Calculated properties

AgLiSe [P4/nmm], (001)-plane biaxial strain: +1% | PBEsol | strain normal to the (001) plane: -0.768 %
hexagonal-diamond Ge | PET-OMat-S (machine-learned potential) | elastic constant C44: 34.40 GPa | Poisson's ratio (Hill average): 0.190 | Vickers hardness (empirical estimate): 6.127 GPa | longitudinal speed of sound in a polycrystal: 4.591 km/s | transverse speed of sound in a polycrystal: 2.840 km/s | elastic Debye temperature: 323.4 K [experimental value: Ge (Fd-3m): transverse speed of sound 3.1 km/s (293 K); Ge (cubic, Fd-3m): longitudinal speed of sound 5.295 km/s (0 K); Ge (diamond type, Fd-3m): Debye temperature 360 K; Ge (diamond, Fd-3m): Poisson's ratio 0.26 (300 K), Knoop hardness 780 kgf/mm² (300 K)]
Sb2Se2Te, two-dimensional crystal | PBE+D3(BJ) (remark: doubtful) | ionization potential: 5.35 eV
KSbS2 [C2/c], +1.12% shear deformation between [001] and [010] | PBE | hole mass (harmonic mean over directions): 0.978 m_e